Simulation summary

1. Rb2PbGeBr6 (space group P21/c): r2SCAN+rVV10 average net Bader charge per Rb atom 0.86 e, average net Bader charge per Pb atom 1.18 e, average net Bader charge per Ge atom 1.03 e, average net Bader charge per Br atom -0.65 e
2. AgCrIrO6 (space group #163): r²SCAN average net Bader charge per Ag atom 1.09 e, average net Bader charge per Cr atom 2.07 e, average net Bader charge per Ir atom 2.21 e, average net Bader charge per O atom -0.90 e
3. HfNbS4 (space group #12): r2SCAN+rVV10 average net Bader charge per Hf atom 2.15 e, average net Bader charge per Nb atom 1.90 e, average net Bader charge per S atom -1.01 e
4. LaPt2Ga2 (space group #139): r²SCAN average net Bader charge per La atom 1.65 e, average net Bader charge per Pt atom -1.07 e, average net Bader charge per Ga atom 0.25 e
5. Ba2Mg4AgGe3 (space group #115): r²SCAN average net Bader charge per Ba atom 1.21 e, average net Bader charge per Mg atom 1.47 e, average net Bader charge per Ag atom -1.14 e, average net Bader charge per Ge atom -2.39 e
6. Sr2PtCu3 (space group #25): r²SCAN average net Bader charge per Sr atom 1.38 e, average net Bader charge per Pt atom -1.31 e, average net Bader charge per Cu atom -0.48 e
7. ZrPt6Ga (space group #123): r²SCAN average net Bader charge per Zr atom 1.96 e, average net Bader charge per Pt atom -0.49 e, average net Bader charge per Ga atom 0.95 e
8. SrLaAuO3 (space group #63): r²SCAN average net Bader charge per Sr atom 1.59 e, average net Bader charge per La atom 2.10 e, average net Bader charge per Au atom 0.16 e, average net Bader charge per O atom -1.28 e
9. Y3Ga2 (space group #140): r²SCAN average net Bader charge per Y atom 1.45 e, average net Bader charge per Ga atom -2.18 e
10. Ba4SrPa3O12 (space group #229): r²SCAN average net Bader charge per Ba atom 1.60 e, average net Bader charge per Sr atom 1.58 e, average net Bader charge per Pa atom 2.79 e, average net Bader charge per O atom -1.36 e
11. Rh2PdSn4 (space group #166): r²SCAN average net Bader charge per Rh atom -0.86 e, average net Bader charge per Pd atom -0.59 e, average net Bader charge per Sn atom 0.58 e
12. AgMg3Cl8 (space group #12): r2SCAN+rVV10 average net Bader charge per Ag atom 0.84 e, average net Bader charge per Mg atom 1.74 e, average net Bader charge per Cl atom -0.76 e
13. C17H13N (space group C2/c): r2SCAN+rVV10 average net Bader charge per C atom 0.03 e, average net Bader charge per H atom 0.06 e, average net Bader charge per N atom -1.32 e
14. La6Al2N (space group #225): r²SCAN average net Bader charge per La atom 0.89 e, average net Bader charge per Al atom -1.71 e, average net Bader charge per N atom -1.79 e
15. NaAc2PaSe6 (space group #146): r2SCAN+rVV10 average net Bader charge per Na atom 0.85 e, average net Bader charge per Ac atom 2.06 e, average net Bader charge per Pa atom 2.19 e, average net Bader charge per Se atom -1.19 e
16. TlPb8O4Br9 (space group #85): r2SCAN+rVV10 average net Bader charge per Tl atom 0.72 e, average net Bader charge per Pb atom 1.27 e, average net Bader charge per O atom -1.24 e, average net Bader charge per Br atom -0.66 e
17. Ni12In3Sb (space group #123): r²SCAN average net Bader charge per Ni atom -0.16 e, average net Bader charge per In atom 0.54 e, average net Bader charge per Sb atom 0.35 e
18. Ho2Co3Ga9 (space group #63): r²SCAN average net Bader charge per Ho atom 1.48 e, average net Bader charge per Co atom -0.56 e, average net Bader charge per Ga atom -0.14 e
19. C20H24CuN18O8 (space group #2): r2SCAN+rVV10 average net Bader charge per Cu atom 1.23 e, average net Bader charge per C atom 0.26 e, average net Bader charge per O atom -0.75 e, average net Bader charge per N atom -0.30 e, average net Bader charge per H atom 0.20 e
20. PdTe2O5 (space group C2/c): r2SCAN+rVV10 average net Bader charge per Pd atom 0.99 e, average net Bader charge per Te atom 2.43 e, average net Bader charge per O atom -1.17 e
21. MnPt6In (space group P4/mmm): r²SCAN average net Bader charge per Mn atom 1.13 e, average net Bader charge per Pt atom -0.38 e, average net Bader charge per In atom 1.14 e
22. La4Pd2Sn5 (space group C2/m): r²SCAN average net Bader charge per La atom 1.41 e, average net Bader charge per Pd atom -0.97 e, average net Bader charge per Sn atom -0.74 e
23. Rb6TeI2Br2 (space group #12): r2SCAN+rVV10 average net Bader charge per Rb atom 0.81 e, average net Bader charge per Te atom -1.49 e, average net Bader charge per I atom -0.84 e, average net Bader charge per Br atom -0.85 e
24. K2CN2 (space group C2/m): r²SCAN average net Bader charge per K atom 0.83 e, average net Bader charge per C atom 1.57 e, average net Bader charge per N atom -1.62 e
25. LaPoCl (space group P4/nmm): r2SCAN+rVV10 average net Bader charge per La atom 1.82 e, average net Bader charge per Po atom -1.05 e, average net Bader charge per Cl atom -0.78 e
26. CaNi2Zn9 (space group #191): r²SCAN average net Bader charge per Ca atom 1.28 e, average net Bader charge per Ni atom -0.45 e, average net Bader charge per Zn atom -0.04 e
27. Sc5O5N (space group #12): r²SCAN average net Bader charge per Sc atom 1.86 e, average net Bader charge per O atom -1.46 e, average net Bader charge per N atom -1.99 e
28. Rb3Co2Cl8 (space group R-3m): r2SCAN+U+rVV10 average net Bader charge per Rb atom 0.88 e, average net Bader charge per Co atom 1.31 e, average net Bader charge per Cl atom -0.66 e
29. ordered Hf0.5Zr0.5Ir (space group #63): r²SCAN average net Bader charge per Hf atom 1.80 e, average net Bader charge per Zr atom 1.77 e, average net Bader charge per Ir atom -1.78 e
30. Ti6AuZn5 (space group #65): r²SCAN average net Bader charge per Ti atom 1.06 e, average net Bader charge per Au atom -1.83 e, average net Bader charge per Zn atom -0.90 e
31. Yb2GeSe4 (space group #11): r2SCAN+rVV10 average net Bader charge per Yb atom 1.56 e, average net Bader charge per Ge atom 0.91 e, average net Bader charge per Se atom -1.01 e
32. Na3Li2SbO5 (space group C2/m): r²SCAN average net Bader charge per Na atom 0.85 e, average net Bader charge per Li atom 0.90 e, average net Bader charge per Sb atom 2.98 e, average net Bader charge per O atom -1.46 e